At the BLYP level, orthorhombic CoNiGe₂ (Pmn2₁) shows a density of states within about 0.4 eV of the Fermi level of 0.445 states/eV per atom.
According to LDA, a neutral interstitial H atom in tetragonal LiSb (P4/mmm) (32-atom cell) (remark: doubtful) has a density of states within about 0.4 eV of the Fermi level of 0.308 states/eV per atom.
According to r2SCAN, Pb substituting for Mo (next to 4 Mo and 4 W) in WMo2 (C2/m) (4.17% Pb) has a density of states within about 0.4 eV of the Fermi level of 0.497 states/eV per atom.
At the r2SCAN level, Al on the Ni site (next to 6 Co, 4 Fe and 2 Ni) in orthorhombic Fe₂Co₃Ni₃ (Fmmm) (16.7% Al) shows a density of states within about 0.4 eV of the Fermi level of 0.672 states/eV per atom, a spin polarisation near the Fermi level of -56.19 %, a net spin moment of the cell of 23.99 μB and a largest spin moment on one atom of 2.916 μB.
According to PBE, orthorhombic AgAu₂In (F222) has a density of states within about 0.4 eV of the Fermi level of 0.270 states/eV per atom.
At the LAK level, orthorhombic CdZrNi₂In (Cmmm) (remark: doubtful: the average over energy may be far from the value at the Fermi level itself, and can even change the other way) shows a density of states within about 0.4 eV of the Fermi level of 0.550 states/eV per atom.
According to PBE, cubic V₆FeNi (Pm3̄) has a density of states within about 0.4 eV of the Fermi level of 1.032 states/eV per atom.
At the optB88-vdW level, hexagonal Fe₂SnGe (P6̄m2) shows a density of states within about 0.4 eV of the Fermi level of 0.831 states/eV per atom, a spin polarisation near the Fermi level of -43.47 % and a largest spin moment on one atom of 1.542 μB.
At the r2SCAN level, Sn on the Zr site in rhombohedral TiZrCN (R3m) (1 in 7) shows a density of states within about 0.4 eV of the Fermi level of 0.298 states/eV per atom.
According to r2SCAN, As on the Sn site in orthorhombic CdB₄Sn (Pmmm) (25% As) (remark: doubtful) has a density of states within about 0.4 eV of the Fermi level of 0.308 states/eV per atom.
At the LAK level, Ge substituting for Al (next to 8 Al, 2 Nb and 2 Ta) in TaNbAl6 (C2/m) (8.33% Ge) shows a density of states within about 0.4 eV of the Fermi level of 0.224 states/eV per atom.
According to r2SCAN, O on the B site in orthorhombic Mo₃B (Cmcm) (1 in 6) has a density of states within about 0.4 eV of the Fermi level of 0.619 states/eV per atom.
According to vdW-DF-C09, monoclinic BaZrAl₄Si₄ (P2/m) (remark: doubtful: the k-mesh, or the interpolation on it, may be too coarse) has a density of states within about 0.4 eV of the Fermi level of 0.362 states/eV per atom.
At the r2SCAN level, orthorhombic HfNbVTiO₈ (Pmmm) shows a density of states within about 0.4 eV of the Fermi level of 0.265 states/eV per atom, a spin polarisation near the Fermi level of 62.21 % and a largest spin moment on one atom of 1.303 μB.
According to PBEsol, tetragonal Hf₅TiN₆ (P4/mmm) has a density of states within about 0.4 eV of the Fermi level of 0.331 states/eV per atom, a shear modulus (Hill average) of 174.3 GPa, a Young's modulus (Hill average) of 435.4 GPa, an elastic constant C11 of 519.7 GPa, an elastic constant C12 of 253.2 GPa and an elastic constant C13 of 108.7 GPa.
At the r²SCAN+SOC level, a neutral vacant Pd site (next to 6 Pd and 2 Zn) in trigonal LaYPd₅Zn₅ (P3m1) (36-atom cell) shows a density of states within about 0.4 eV of the Fermi level of 0.411 states/eV per atom.